DFT results

| crystal | space group | functional | theoretical excess of the optical onset over the energy gap [eV] | absorption threshold for vertical transitions at α = 10 μm⁻¹ [eV] | optical absorption coefficient for vertical transitions at a wavelength of 589 nm [per μm] | ideal solar cell efficiency η (thickness L = 0.5 μm, direct absorption) [%] |
|---|---|---|---|---|---|---|
| triclinic Fe7Ti5O18 | P1 | r²SCAN+U shifted to the HSE06 gap | 0.09 | 3.25 | 0.97 | 27.2 |